crystal; space group; functional; computed band gap [eV]
Ba2CaSeO6; Fm-3m; MN12-SX; 4.64